DFT results

## C4H6O2S2 in P-1
DD-r²SCANH results
calculated min. direct gap: 5.674 eV

## cubic MnAuCoGe in No. 216, on the lattice of MnRhCoGe
r²SCAN+SOC results
DOS near E_F (about ±0.2 eV): 0.595 states/eV per atom
largest local spin magnetic moment μ_spin: 3.751 μB
largest single-atom μ_orb (magnitude): 0.047 μB